DFT results

r²SCAN, from the optical spectrum gives B2 ZrRu (Pm-3m) a plasma frequency ω_p of the free electrons of 4.79 eV.

r²SCAN, from the optical spectrum gives Li3H2 (R-3m) a plasma frequency ω_p of the free electrons of 3.71 eV.

r²SCAN, from the optical spectrum predicts that ScTiPt2 (Fm-3m) has a plasma frequency ω_p of the free electrons of 5.84 eV.

r²SCAN, from the optical spectrum gives Li2HgAl (P4/mmm) a plasma frequency ω_p of the free electrons of 8.05 eV.

r²SCAN, from the optical spectrum gives Hf2Zr2CN3 (R-3m) a plasma frequency ω_p of the free electrons of 7.30 eV.

r²SCAN+rVV10, from the optical spectrum gives CrB-type calcium monosilicide a plasma frequency ω_p of the free electrons of 2.74 eV.

r²SCAN, from the optical spectrum gives Sc2MgGa2 (P4/mbm) a plasma frequency ω_p of the free electrons of 3.49 eV.

r²SCAN+rVV10, from the optical spectrum predicts that CaInTe2 (I41/amd) has a plasma frequency ω_p of the free electrons of 3.88 eV.